gas-phase dissociative ionization e⁻ + ZrEtCl2 → ZrCl2⁺ + C2H5 + 2 e⁻ by PBE0-D3(BJ)//ωB97X-D3(BJ) (remark: not checked against measurements) -> 0 K thermochemical limit for the reaction 10.16 eV